Relaxed structures from a DFT study of interstitial H near the interface of SiO2 on GaN(1-100)

They can include metastable forms and reference structures, such as a clean host or a free molecule. Learned potentials proposed many of the starting structures, and made any amorphous part.

A periodic cell (Ga80H5N80O70Si35, net moment 1 μB), relaxed in r2SCAN:
270
Lattice="12.7344 0 0 0 10.3688 0 -0.7418 0.9081 25.2844" pbc="T T T"
N 10.894 4.709 0.395
Ga 10.904 2.739 0.59
N 4.576 4.847 0.613
Ga 1.395 8.055 0.648
N 1.457 10.049 0.576
Ga 1.398 2.817 0.706
N 7.715 4.617 0.681
N 1.397 4.761 0.661
Ga 10.928 7.932 0.661
Ga 7.741 8.016 0.694
N 10.848 9.889 0.654
Ga 4.599 2.889 0.793
Ga 4.557 8.058 0.812
N 4.624 10.015 0.819
Ga 7.736 2.703 0.93
N 7.701 9.988 0.89
Ga 12.504 0.25 1.52
Ga 12.479 5.426 1.479
N 12.51 2.196 1.566
Ga 9.338 5.363 1.552
Ga 2.974 5.482 1.601
N 9.342 7.312 1.621
N 12.552 7.384 1.581
Ga 9.34 0.215 1.738
Ga 3.003 0.293 1.715
N 2.982 2.239 1.669
N 9.406 2.159 1.712
Ga 6.173 5.427 1.657
N 2.923 7.429 1.671
N 6.163 7.371 1.678
Ga 6.156 0.27 1.839
N 6.114 2.209 1.815
N 12.505 4.787 3.343
Ga 12.509 2.827 3.424
N 2.973 4.811 3.428
N 9.348 4.772 3.412
Ga 12.53 8.007 3.436
N 12.53 9.971 3.372
Ga 9.371 2.822 3.521
Ga 2.968 2.858 3.508
N 6.154 4.799 3.487
Ga 2.944 8.023 3.516
Ga 6.161 7.998 3.528
Ga 9.349 7.969 3.472
N 9.35 9.926 3.526
N 2.965 9.98 3.498
Ga 6.151 2.851 3.603
N 6.149 9.948 3.603
Ga 1.352 5.427 4.346
Ga 10.961 0.222 4.39
Ga 1.352 0.251 4.382
N 1.358 2.205 4.373
N 4.539 2.2 4.449
N 7.774 2.184 4.439
N 10.961 2.178 4.406
Ga 4.55 5.44 4.406
Ga 7.769 5.419 4.395
Ga 10.944 5.417 4.351
N 1.356 7.379 4.412
N 4.543 7.386 4.422
N 7.763 7.363 4.419
N 10.956 7.367 4.385
Ga 4.544 0.247 4.465
Ga 7.769 0.226 4.462
Ga 1.363 2.833 6.222
Ga 10.939 2.827 6.24
N 1.364 4.788 6.191
N 4.559 4.792 6.238
N 7.761 4.781 6.231
N 10.936 4.782 6.198
Ga 10.954 8.004 6.239
N 1.368 9.97 6.214
N 10.95 9.958 6.224
Ga 4.553 2.839 6.274
Ga 7.766 2.828 6.271
Ga 1.37 8.014 6.257
Ga 4.547 8.014 6.273
Ga 7.758 8.005 6.264
N 4.546 9.964 6.274
N 7.757 9.957 6.279
N 2.951 2.191 7.145
Ga 2.951 5.429 7.142
Ga 12.517 5.423 7.149
N 6.162 2.191 7.164
N 9.355 2.188 7.182
N 12.519 2.187 7.155
Ga 6.164 5.423 7.155
Ga 9.356 5.417 7.156
N -0.201 7.374 7.204
N 2.953 7.381 7.203
N 6.148 7.373 7.17
N 9.364 7.368 7.159
Ga -0.208 10.602 7.162
Ga 2.947 10.606 7.167
Ga 6.15 10.604 7.168
Ga 9.362 10.601 7.163
Ga -0.225 2.832 8.982
Ga 2.96 2.833 8.968
Ga 6.165 2.837 8.995
Ga 9.341 2.83 9.023
N -0.222 4.788 8.993
N 2.954 4.79 8.975
N 6.17 4.789 8.996
N 9.352 4.78 9
Ga 6.141 8.011 9.01
Ga 9.369 8.012 8.99
N -0.207 9.961 8.994
N 2.955 9.965 8.996
N 6.143 9.961 8.99
N 9.351 9.967 8.995
Ga -0.181 8.012 9.059
Ga 2.954 8.02 9.062
N 1.369 2.172 9.861
N 4.565 2.18 9.869
N 10.932 2.196 9.944
Ga 4.557 5.437 9.878
Ga 7.767 5.403 9.937
Ga 1.369 5.452 9.909
N 7.763 7.355 9.867
Ga 1.377 10.577 9.938
Ga 4.549 10.589 9.912
Ga 7.736 10.621 9.879
Ga 10.944 10.606 9.912
N 7.74 2.208 9.958
Ga 10.929 5.41 9.95
N 4.549 7.386 9.987
N 10.951 7.363 9.955
N 1.399 7.395 10.085
Ga 1.376 2.868 11.634
Ga 7.771 8.032 11.649
Ga 4.552 2.844 11.664
N 1.358 4.83 11.722
N 4.561 4.8 11.685
N 4.529 9.957 11.737
N 7.719 9.977 11.682
N 10.946 9.953 11.732
Ga 7.713 2.833 11.816
Ga 10.938 2.848 11.776
N 7.786 4.776 11.805
N 10.906 4.795 11.807
Ga 4.572 8.021 11.848
Ga 10.955 8.005 11.772
N 1.383 9.931 11.765
Ga 1.409 8.01 12.013
N 2.949 2.228 12.525
N -0.165 2.147 12.616
N 9.337 2.148 12.649
N 6.249 7.334 12.625
Ga 9.323 10.583 12.597
N 6.089 2.139 12.733
Ga 2.981 5.41 12.655
Ga 6.145 5.377 12.656
N 9.32 7.424 12.661
Ga -0.204 10.544 12.695
Ga 6.132 10.544 12.672
Ga 2.957 10.615 12.721
Ga -0.216 5.371 12.75
Ga 9.344 5.443 12.805
N -0.246 7.324 12.918
N 3.103 7.364 13.122
H 9.367 2.425 13.633
Si 0.036 2.768 14.237
Si 2.892 2.863 14.166
O 5.988 4.413 14.195
O 2.885 4.451 14.166
O 6.096 9.541 14.206
O 9.164 9.78 14.203
H 2.871 10.296 14.2
Si 5.753 2.84 14.33
O -0.187 4.35 14.263
Si 6.374 7.968 14.267
Si 9.218 8.184 14.263
O -0.232 9.623 14.284
Si 12.146 8.079 14.515
O 9.486 5.04 14.591
O 1.502 2.302 14.79
O 4.271 2.355 14.834
Si 3.632 7.477 14.881
O 7.832 7.602 14.908
O 5.213 7.088 14.975
O 10.603 7.758 14.959
O 11.63 1.954 15.053
O 6.678 2.168 15.446
O 3.665 8.923 15.673
O 0.162 7.386 15.767
O 2.852 6.456 15.864
Si 9.367 4.746 16.16
O 7.901 4.184 16.518
Si 11.372 2.338 16.591
O 10.383 3.579 16.65
Si 7.269 2.751 16.821
O 8.266 1.552 17.177
O 0.057 2.755 17.237
O 9.619 5.921 17.247
Si 3.896 9.189 17.263
O 10.805 1.08 17.434
Si 0.099 7.612 17.376
Si 2.789 6.445 17.489
O 0.394 9.198 17.563
O 2.803 10.328 17.652
O 1.25 6.625 17.959
O 3.63 7.748 17.979
O 5.296 9.663 17.962
O 6.289 3.004 18.065
Si 9.377 1.064 18.187
O 3.425 5.13 18.182
O 11.49 7.328 18.218
Si 1.437 10.022 18.459
Si 10.137 6.549 18.631
O 9.052 9.959 18.677
Si 0.438 2.539 18.783
O 0.812 0.998 19.066
O 1.636 3.501 19.141
O 8.957 7.49 19.213
Si 3.108 4.043 19.347
O 9.409 2.085 19.45
O 4.138 2.809 19.371
Si 5.729 2.587 19.508
Si 5.637 9.88 19.555
O 11.931 2.966 19.712
O 1.816 9.039 19.667
O 6.053 1.045 19.818
Si 8.551 8.922 19.789
O 10.459 5.588 19.923
O 6.946 9.012 20.005
Si 10.627 2.409 20.452
O 4.321 9.574 20.478
O 6.368 3.443 20.734
O 3.154 4.671 20.826
Si 2.936 8.777 20.775
O 3.3 7.232 20.87
O 11.098 0.999 21.123
O 8.173 5.327 21.146
O 5.491 5.862 21.211
O 9.41 9.235 21.163
Si 9.775 5.098 21.319
O 10.115 3.516 21.495
Si 6.69 4.808 21.536
Si 3.893 5.904 21.52
O 12.066 9.024 21.756
Si 10.7 9.935 21.813
O 2.089 9.162 22.11
H -0.271 1.082 22.449
O 10.363 5.798 22.688
Si 0.619 9.239 22.727
O 0.394 10.98 22.997
O 3.477 5.832 23.091
O 6.689 4.689 23.156
O 10.588 10.428 23.343
O 2.624 0.869 23.839
O 8.232 11.041 23.809
O 8.271 6.609 23.91
O 5.436 11.077 23.872
Si 9.875 6.476 24.099
O 5.631 6.837 24.108
O 0.547 8.555 24.145
Si 6.898 5.867 24.244
Si 9.749 1.035 24.314
Si 1.152 1.344 24.331
O 0.777 2.882 24.344
O 10.129 2.592 24.351
Si 4.042 6.644 24.364
O 10.438 7.943 24.352
Si 6.874 1.169 24.537
Si 4.043 1.295 24.503
O 4.042 2.89 24.525
O 3.471 8.124 24.509
H 7.05 8.737 24.467
O 6.966 2.744 24.643
H 0.689 5.99 24.974

A periodic cell (Ga80H5N80O70Si35, net moment 1 μB), relaxed in r2SCAN:
270
Lattice="12.7344 0 0 0 10.3688 0 -0.7418 0.9081 25.2844" pbc="T T T"
N 10.886 4.717 0.411
Ga 10.898 2.742 0.599
N 4.557 4.83 0.624
Ga 1.383 8.039 0.627
N 1.436 10.032 0.641
Ga 1.387 2.804 0.703
Ga 4.588 2.849 0.715
N 7.713 4.611 0.69
N 1.377 4.747 0.675
Ga 10.922 7.946 0.653
Ga 7.718 8.016 0.677
N 10.845 9.898 0.65
Ga 4.529 7.989 0.822
Ga 7.739 2.707 0.942
N 7.693 9.99 0.878
N 4.559 9.859 1.135
Ga 12.498 0.243 1.515
Ga 9.328 5.372 1.541
Ga 12.469 5.429 1.477
N 12.499 2.193 1.586
Ga 6.161 5.403 1.644
Ga 2.956 5.454 1.601
N 9.327 7.32 1.615
N 12.532 7.379 1.593
Ga 9.338 0.214 1.72
Ga 2.94 0.281 1.738
N 2.992 2.224 1.657
N 9.404 2.159 1.735
N 6.164 7.339 1.686
N 2.889 7.382 1.692
Ga 6.152 0.27 1.802
N 6.096 2.197 1.781
Ga 12.5 2.825 3.424
N 2.962 4.794 3.441
N 9.34 4.777 3.415
N 12.494 4.787 3.353
Ga 12.52 8.006 3.432
N 12.511 9.97 3.388
Ga 2.97 2.844 3.49
Ga 9.366 2.825 3.524
N 6.144 4.784 3.486
Ga 2.927 8.015 3.51
Ga 6.151 7.995 3.513
Ga 9.337 7.969 3.46
N 9.34 9.927 3.521
N 2.935 9.972 3.546
Ga 6.133 2.836 3.575
N 6.146 9.948 3.598
Ga 1.344 5.423 4.343
Ga 10.935 5.42 4.348
Ga 1.328 0.248 4.396
Ga 7.762 0.226 4.449
Ga 10.947 0.222 4.386
N 1.353 2.204 4.374
N 4.534 2.19 4.447
N 7.76 2.185 4.433
N 10.952 2.18 4.418
Ga 4.542 5.434 4.396
Ga 7.756 5.417 4.384
N 1.341 7.373 4.422
N 4.534 7.381 4.422
N 7.753 7.362 4.419
N 10.943 7.369 4.389
Ga 4.535 0.235 4.456
Ga 1.359 2.834 6.216
Ga 10.934 2.829 6.241
N 1.357 4.788 6.195
N 4.554 4.791 6.236
N 7.755 4.782 6.228
N 10.93 4.785 6.201
Ga 10.946 8.007 6.235
N 1.354 9.97 6.231
N 10.941 9.961 6.228
Ga 4.549 2.837 6.264
Ga 7.756 2.829 6.261
Ga 1.361 8.014 6.256
Ga 4.541 8.012 6.265
Ga 7.751 8.007 6.255
N 4.542 9.962 6.276
N 7.752 9.959 6.273
N 2.947 2.192 7.142
Ga 2.947 5.429 7.137
Ga 6.159 5.424 7.149
Ga 12.511 5.425 7.148
N 6.156 2.192 7.161
N 9.346 2.191 7.179
N 12.514 2.191 7.157
Ga 9.349 5.419 7.152
N -0.209 7.376 7.207
N 2.947 7.382 7.203
N 6.142 7.374 7.168
N 9.357 7.371 7.157
Ga 2.943 10.606 7.163
Ga 6.145 10.604 7.162
Ga 9.354 10.604 7.158
Ga 12.516 10.604 7.167
Ga -0.227 2.835 8.982
Ga 2.958 2.835 8.965
Ga 6.163 2.839 8.989
Ga 9.338 2.833 9.019
N -0.223 4.791 8.992
N 2.952 4.793 8.971
N 6.168 4.791 8.991
N 9.35 4.783 8.996
Ga 6.14 8.014 9.007
Ga 9.367 8.015 8.987
N -0.211 9.964 8.998
N 2.953 9.968 8.993
N 6.142 9.964 8.986
N 9.349 9.97 8.991
Ga -0.185 8.015 9.059
Ga 2.953 8.023 9.059
N 1.368 2.176 9.86
N 4.563 2.184 9.864
N 10.929 2.2 9.941
Ga 4.556 5.439 9.876
Ga 7.766 5.405 9.935
Ga 1.368 5.454 9.909
N 7.762 7.358 9.862
Ga 1.376 10.58 9.938
Ga 4.548 10.592 9.909
Ga 7.735 10.623 9.876
Ga 10.941 10.609 9.913
N 7.737 2.21 9.952
Ga 10.927 5.412 9.95
N 4.547 7.389 9.982
N 10.948 7.366 9.953
N 1.397 7.399 10.082
Ga 1.379 2.871 11.636
Ga 7.775 8.034 11.646
Ga 4.553 2.846 11.662
N 1.363 4.834 11.72
N 4.562 4.803 11.68
N 4.531 9.959 11.731
N 7.723 9.979 11.676
N 10.947 9.955 11.729
Ga 7.714 2.834 11.813
Ga 10.941 2.85 11.778
N 7.788 4.777 11.798
N 10.908 4.797 11.803
Ga 4.575 8.024 11.848
Ga 10.959 8.006 11.775
N 1.385 9.934 11.762
Ga 1.412 8.014 12.018
N 2.953 2.227 12.521
N -0.162 2.149 12.611
N 9.338 2.149 12.645
N 6.253 7.334 12.613
Ga 9.325 10.584 12.598
N 6.091 2.14 12.72
Ga 2.985 5.415 12.659
Ga 6.148 5.378 12.654
N 9.324 7.423 12.653
Ga -0.203 10.549 12.695
Ga 6.135 10.546 12.667
Ga 2.96 10.615 12.723
Ga -0.213 5.372 12.751
Ga 9.345 5.442 12.81
N -0.241 7.326 12.912
N 3.104 7.372 13.115
H 9.366 2.425 13.63
Si 0.04 2.764 14.242
Si 2.899 2.863 14.164
O 5.996 4.409 14.186
O 2.891 4.451 14.162
O 6.101 9.539 14.193
O 9.167 9.776 14.196
H 2.881 10.279 14.199
Si 5.763 2.836 14.327
O -0.181 4.347 14.256
Si 6.38 7.966 14.259
Si 9.224 8.18 14.261
O -0.226 9.623 14.274
Si 12.157 8.081 14.519
O 9.486 5.048 14.588
O 1.51 2.298 14.78
O 4.279 2.352 14.823
Si 3.642 7.489 14.895
O 7.836 7.598 14.896
O 10.613 7.755 14.949
O 5.218 7.078 14.953
O 11.647 1.938 15.053
O 6.69 2.149 15.425
O 3.706 8.927 15.692
O 0.183 7.398 15.763
O 2.861 6.459 15.86
Si 9.377 4.734 16.162
O 7.918 4.146 16.5
Si 11.389 2.324 16.598
O 10.407 3.573 16.615
Si 7.295 2.708 16.81
O 8.283 1.493 17.135
O 0.068 2.751 17.241
O 9.618 5.906 17.25
Si 3.931 9.181 17.296
O 10.813 1.068 17.431
Si 0.125 7.611 17.382
Si 2.807 6.434 17.493
O 0.445 9.186 17.579
O 2.841 10.322 17.675
O 1.265 6.607 17.952
O 3.649 7.732 17.98
O 5.334 9.632 18.004
O 6.319 2.958 18.055
Si 9.389 1.104 18.203
O 3.452 5.118 18.167
O 11.502 7.321 18.187
Si 1.472 10.023 18.491
Si 10.143 6.563 18.625
Si 0.45 2.542 18.796
O 9.076 10.047 18.813
O 0.836 1.004 19.058
O 1.655 3.508 19.122
O 8.976 7.538 19.163
O 9.418 2.259 19.34
O 4.158 2.791 19.336
Si 3.132 4.028 19.333
Si 5.747 2.57 19.503
Si 5.68 9.856 19.602
O 11.954 2.979 19.725
O 1.852 9.061 19.709
O 6.07 1.035 19.846
O 10.466 5.618 19.927
Si 8.612 8.932 19.866
O 6.996 9.013 20.071
Si 10.618 2.425 20.421
O 4.366 9.542 20.52
O 6.371 3.457 20.715
O 3.198 4.645 20.816
O 3.296 7.213 20.837
Si 2.96 8.774 20.826
O 10.949 0.949 20.955
O 8.181 5.347 21.126
O 5.501 5.876 21.224
O 9.5 9.13 21.228
Si 9.781 5.103 21.314
O 10.115 3.523 21.487
Si 6.703 4.82 21.518
Si 3.896 5.903 21.508
O -0.581 9.055 21.788
Si 10.79 9.953 21.804
H 3.932 1.905 22.139
O 2.172 9.151 22.18
O 10.35 5.795 22.7
Si 0.683 9.319 22.808
O 6.724 4.682 23.139
O 3.456 5.842 23.073
O 0.524 10.917 23.123
O 10.62 10.481 23.321
Si 4.097 1.785 23.59
O 8.24 11.04 23.82
O 8.263 6.62 23.942
O 5.438 11.222 23.87
Si 9.871 6.486 24.098
O 5.619 6.799 24.122
O 2.783 1.029 24.241
Si 6.899 5.847 24.241
O 0.582 8.455 24.164
Si 9.769 1.052 24.288
O 4.174 3.212 24.315
Si 1.167 1.319 24.36
O 10.111 2.617 24.37
O 0.787 2.87 24.385
Si 4.026 6.614 24.361
O 10.434 7.949 24.362
Si 6.885 1.207 24.532
O 3.471 8.098 24.518
H 7 8.739 24.45
O 7.061 2.774 24.655
H 0.674 5.987 24.992

A periodic cell (Ga80H5N80O70Si35, charge +1), relaxed in HSE06:
270
Lattice="12.7344 0 0 0 10.3688 0 -0.7418 0.9081 25.2844" pbc="T T T"
N 10.9 4.709 0.411
Ga 10.913 2.74 0.588
N 4.58 4.841 0.634
Ga 10.937 7.94 0.642
Ga 1.384 8.051 0.596
N 10.853 9.897 0.637
N 1.468 10.053 0.591
Ga 1.396 2.812 0.695
N 7.719 4.619 0.687
N 1.399 4.758 0.666
Ga 7.75 8.018 0.683
Ga 4.549 8.03 0.805
N 4.619 10.025 0.806
Ga 7.742 2.712 0.934
Ga 4.591 2.927 0.911
N 7.697 9.993 0.889
Ga 12.512 0.242 1.503
Ga 9.349 5.369 1.539
Ga 12.481 5.433 1.472
N 12.516 2.192 1.565
Ga 2.957 5.495 1.602
N 9.345 7.318 1.613
N 12.553 7.386 1.581
Ga 9.354 0.212 1.717
Ga 2.971 0.285 1.7
N 2.985 2.236 1.681
N 9.402 2.157 1.702
Ga 6.192 5.44 1.655
N 2.918 7.435 1.664
N 6.164 7.381 1.673
Ga 6.162 0.261 1.838
N 6.107 2.202 1.811
N 12.507 4.789 3.34
Ga 12.509 2.828 3.416
N 2.973 4.812 3.425
N 9.35 4.775 3.404
Ga 12.532 8.008 3.423
N 12.53 9.974 3.366
Ga 9.374 2.824 3.51
Ga 2.961 2.858 3.521
N 6.156 4.8 3.479
Ga 2.942 8.026 3.506
Ga 6.161 7.998 3.526
Ga 9.353 7.97 3.461
N 9.351 9.93 3.511
N 2.968 9.985 3.489
Ga 6.152 2.852 3.61
N 6.146 9.95 3.596
Ga 1.35 5.43 4.342
Ga 10.947 5.419 4.344
Ga 1.35 0.248 4.374
Ga 10.962 0.221 4.379
N 1.355 2.204 4.37
N 4.539 2.203 4.446
N 7.775 2.185 4.427
N 10.96 2.179 4.394
Ga 4.55 5.442 4.4
Ga 7.775 5.42 4.388
N 1.358 7.381 4.403
N 4.542 7.388 4.412
N 7.765 7.365 4.408
N 10.958 7.369 4.376
Ga 4.541 0.247 4.46
Ga 7.774 0.224 4.451
Ga 1.362 2.833 6.22
Ga 10.941 2.826 6.231
N 1.365 4.788 6.182
N 4.561 4.792 6.227
N 7.764 4.78 6.219
N 10.938 4.782 6.187
Ga 1.371 8.014 6.249
Ga 10.957 8.004 6.23
N 1.369 9.97 6.203
N 10.952 9.959 6.211
Ga 4.555 2.839 6.274
Ga 7.769 2.827 6.265
Ga 4.548 8.013 6.266
Ga 7.761 8.004 6.255
N 4.546 9.964 6.263
N 7.76 9.957 6.263
N 2.951 2.191 7.135
N 6.165 2.19 7.15
N 12.519 2.186 7.143
Ga 2.953 5.428 7.135
Ga 6.168 5.422 7.147
Ga 9.359 5.415 7.149
Ga 12.518 5.421 7.143
N 9.367 7.367 7.144
N 9.357 2.187 7.167
N -0.199 7.374 7.191
N 2.954 7.38 7.19
N 6.15 7.372 7.155
Ga -0.206 10.599 7.154
Ga 2.949 10.604 7.16
Ga 6.152 10.601 7.159
Ga 9.365 10.598 7.152
Ga -0.223 2.828 8.976
Ga 2.961 2.829 8.965
Ga 6.168 2.832 8.987
Ga 9.345 2.826 9.014
N -0.219 4.785 8.979
N 2.956 4.787 8.959
N 6.173 4.785 8.98
N 9.355 4.776 8.984
Ga 6.145 8.007 9.002
Ga 9.373 8.007 8.982
N -0.203 9.957 8.978
N 2.957 9.962 8.98
N 6.146 9.957 8.972
N 9.355 9.963 8.976
Ga -0.179 8.008 9.052
Ga 2.957 8.017 9.054
N 1.37 2.17 9.849
N 7.767 7.35 9.848
N 4.568 2.177 9.854
N 7.742 2.202 9.938
N 10.935 2.192 9.928
Ga 1.372 5.446 9.901
Ga 4.56 5.431 9.868
Ga 7.771 5.397 9.93
Ga 10.931 5.404 9.944
N 10.954 7.358 9.939
Ga 1.38 10.572 9.93
Ga 4.552 10.585 9.901
Ga 7.74 10.614 9.867
Ga 10.947 10.6 9.901
N 4.552 7.382 9.968
N 1.402 7.391 10.067
Ga 1.377 2.861 11.631
Ga 7.775 8.024 11.637
Ga 4.556 2.835 11.658
N 1.364 4.824 11.706
N 4.564 4.792 11.667
N 1.387 9.923 11.748
N 4.534 9.948 11.716
N 10.95 9.944 11.711
N 7.723 9.968 11.66
Ga 7.716 2.824 11.806
Ga 10.943 2.839 11.769
N 7.79 4.766 11.786
N 10.909 4.787 11.792
Ga 4.578 8.014 11.839
Ga 10.96 7.996 11.765
Ga 1.413 8.004 12.01
N 2.952 2.217 12.506
N -0.164 2.137 12.603
N 9.34 2.136 12.627
Ga 2.987 5.4 12.645
Ga 6.149 5.365 12.643
N 6.252 7.321 12.597
N 9.323 7.411 12.636
Ga 9.327 10.571 12.581
N 6.094 2.128 12.712
Ga -0.211 5.36 12.74
Ga -0.201 10.537 12.682
Ga 6.136 10.534 12.655
Ga 2.963 10.605 12.708
Ga 9.345 5.431 12.804
N -0.24 7.315 12.895
N 3.104 7.359 13.095
H 9.368 2.406 13.61
Si 2.896 2.851 14.149
O 2.888 4.435 14.143
Si 0.042 2.754 14.233
O -0.179 4.332 14.237
O 5.991 4.393 14.167
Si 6.377 7.954 14.242
Si 9.219 8.17 14.242
O 6.096 9.522 14.172
O 9.162 9.762 14.174
H 2.889 10.267 14.189
Si 5.756 2.825 14.318
O -0.229 9.606 14.253
Si 12.149 8.07 14.5
O 9.472 5.029 14.581
O 1.511 2.289 14.767
O 4.273 2.339 14.803
O 5.214 7.066 14.93
Si 3.639 7.471 14.875
O 7.832 7.59 14.875
O 10.607 7.745 14.924
O 11.659 1.93 15.054
O 6.661 2.145 15.434
O 0.165 7.387 15.747
O 3.693 8.901 15.68
O 2.857 6.438 15.835
Si 9.367 4.712 16.152
O 7.911 4.126 16.496
Si 11.381 2.306 16.595
O 10.405 3.558 16.602
Si 7.272 2.701 16.814
O 8.246 1.48 17.14
O 9.598 5.879 17.244
O 0.05 2.712 17.271
Si 3.9 9.15 17.283
O 10.782 1.048 17.407
Si 0.096 7.584 17.364
Si 2.783 6.41 17.462
O 0.399 9.157 17.583
O 2.798 10.278 17.654
O 1.244 6.585 17.919
O 3.635 7.695 17.963
O 5.284 9.623 18.005
O 6.31 2.964 18.07
Si 9.367 1.086 18.186
O 3.407 5.093 18.157
O 11.481 7.286 18.174
Si 1.444 9.974 18.483
Si 10.116 6.547 18.61
Si 0.442 2.49 18.817
O 9.043 10.035 18.801
O 0.828 0.952 19.079
O 8.943 7.521 19.135
O 1.65 3.449 19.157
O 9.414 2.243 19.321
Si 3.105 4.027 19.34
O 4.164 2.824 19.396
Si 5.747 2.569 19.515
Si 5.632 9.855 19.594
O 1.848 8.982 19.674
O 6.037 1.028 19.846
O 11.957 2.926 19.761
Si 8.556 8.911 19.829
O 10.44 5.617 19.924
O 6.944 8.996 20.041
Si 10.594 2.401 20.417
O 4.32 9.563 20.525
O 6.388 3.431 20.743
O 3.144 4.688 20.814
Si 2.918 8.798 20.843
O 10.88 0.925 20.972
O 3.302 7.259 21.023
O 8.177 5.343 21.155
O 5.493 5.842 21.218
O 9.416 9.103 21.209
Si 9.779 5.091 21.309
O 10.096 3.511 21.474
Si 6.707 4.804 21.525
Si 3.901 5.891 21.53
O 12.054 9.009 21.773
Si 10.698 9.919 21.784
O 2.057 9.231 22.134
O 10.354 5.766 22.705
Si 0.574 9.323 22.775
O 3.543 5.703 23.132
O 0.293 10.909 23.122
O 6.704 4.698 23.156
O 10.509 10.414 23.309
O 2.623 0.944 23.796
H 3.522 3.314 23.773
O 8.212 11.107 23.82
O 8.283 6.623 23.948
O 5.423 11.081 23.86
Si 9.89 6.47 24.094
O 5.641 6.836 24.136
O 0.567 8.465 24.14
Si 6.914 5.871 24.241
Si 9.757 1.048 24.28
Si 1.076 1.307 24.265
O 10.11 2.608 24.363
O 0.877 2.888 24.367
Si 4.057 6.612 24.366
O 10.46 7.922 24.372
H 7.04 8.762 24.447
Si 4.021 1.194 24.487
Si 6.86 1.183 24.545
O 4.018 2.912 24.501
O 3.475 8.083 24.509
O 6.813 2.754 24.662
H 0.684 6.002 24.986
